Within PET-MAD-S 1.6 (machine-learned potential), PtPd3P (C2/m, No. 12) (+2% (001) biaxial strain, out-of-plane dimension fixed) is found to have an energy relative to the unstrained cell of 13.16 meV/atom and a mean in-plane stress, positive in tension of 6.542 GPa.
Within PBEsol, HfTa (Pm-3m, No. 221) ((001) in-plane biaxial strain of -1.5%) (remark: doubtful) is found to have an energy relative to the unstrained cell of 0.305 meV/atom.